First-principles data

When RuPtGa2 [#123] is calculated with DFT (PBEsol), the density of states within about 0.4 eV of the Fermi energy is 0.308 states/eV per atom.
When a (001) film of PdIn (about 10 Å thick, with Sn for the outermost In) is calculated with hybrid DFT (HSE06), the computed electronic band gap is 0.00 eV.